Computed values

- B2 Na4 O5 in C2/c, No. 15: r2SCAN elastic constant (C44) 21.9 GPa, elastic constant (C55) 38.4 GPa, elastic constant (C66) 28.4 GPa, elastic constant (C15) -15.1 GPa, elastic constant (C25) 4.2 GPa, elastic constant (C35) -0.8 GPa
- lanthanum yttrium manganese silicide (LaYMn4Si4) in P4/mmm, No. 123: r2SCAN elastic constant (C11) 178 GPa, elastic constant (C12) 38.1 GPa, elastic constant (C13) 49.5 GPa, elastic constant (C33) 169 GPa, elastic constant (C44) 75.8 GPa, elastic constant (C66) 64.2 GPa
- Co3Ir2 intermetallic in C2/m, No. 12: r2SCAN elastic constant (C46) -5.1 GPa
- Ag2AlBS4 in I-4: r2SCAN elastic constant (C11) 113 GPa, elastic constant (C12) 69.1 GPa, elastic constant (C13) 71.0 GPa, elastic constant (C33) 98.3 GPa, elastic constant (C44) 22.6 GPa, elastic constant (C66) 37.5 GPa
- samarium europium copper sulfide (SmEuCuS3) in Pnma, No. 62: r2SCAN elastic constant (C11) 119 GPa, elastic constant (C12) 26.7 GPa, elastic constant (C13) 39.4 GPa, elastic constant (C22) 137 GPa, elastic constant (C23) 36.4 GPa, elastic constant (C33) 79.1 GPa
- Ca3Rh2Ag in P4/mmm: r2SCAN elastic constant (C11) 94.8 GPa, elastic constant (C12) 39.0 GPa, elastic constant (C13) 46.1 GPa, elastic constant (C33) 80.9 GPa, elastic constant (C44) 31.9 GPa, elastic constant (C66) 25.1 GPa
- Sr2GeSe2S2 in P21/m: r2SCAN+rVV10 elastic constant (C11) 71.1 GPa, elastic constant (C12) 22.5 GPa, elastic constant (C13) 26.6 GPa, elastic constant (C22) 71.0 GPa, elastic constant (C23) 19.0 GPa, elastic constant (C33) 72.3 GPa
- Zn2Sn2Sb3P in C2: r2SCAN+rVV10 elastic constant (C44) 39.7 GPa, elastic constant (C55) 27.5 GPa, elastic constant (C66) 39.3 GPa, elastic constant (C15) -8.8 GPa, elastic constant (C25) 0.1 GPa, elastic constant (C35) 9.2 GPa